DFT results

HISS gives the (100) surface of Gd2S3-type Sc2O3 (space group Pnma) (8.4 Å film) a CBM depth below vacuum of 2.8 eV.
vdW-DF2 gives a neutral Ag interstitial in Sr3NiAg (space group P-1) (30-atom cell) an electronic DOS in a window of about ±0.4 eV centered on the Fermi energy of 0.821 states/eV per atom.